First-principles data

- wurtzite Al0.67Sc0.33N with C and O substituting for 2.08% and 2.08% of the anions, respectively, zero stress, one Al32Sc16CN46O special quasirandom structure (SQS): DFT-LDA (remark: not checked against measurements) a-axis lattice constant 3.252 angstrom, c-axis lattice parameter 4.903 angstrom
- Ca/Sn co-substituted wurtzite AlN with cation-site fractions of 8.33% Ca and 8.33% Sn, zero stress, one Al40Ca4Sn4N48 special quasirandom structure (SQS): HSE (remark: not checked against measurements) a-axis lattice constant 3.191 angstrom, c-axis lattice parameter 5.086 angstrom
- perovskite-type SrTiO3, (110) film clamped to the lattice of CaRuO3, space group Imm2, pseudocubic axes a ≤ b: GGA-PBEsol (remark: not checked against measurements) a-axis lattice constant 3.881 angstrom, lattice parameter b 3.881 angstrom, c-axis lattice constant 3.808 angstrom, V/Z 57.32 Å3, ⟨B–X–B⟩ angle (B = octahedral cation, X = bridging anion) 168.6 °, maximum absolute deviation of the lattice angles α, β, γ from 90° 2.1 °
- O-substituted wurtzite AlN (anion-site fraction 6.25%) with compensating cation vacancies (cation-site fraction 2.08%), -1% biaxially strained (0001) film, modeled with a cell of Al47N45O3: DFT-LDA (remark: not checked against measurements) a-axis lattice constant 3.058 angstrom, c-axis lattice parameter 4.963 angstrom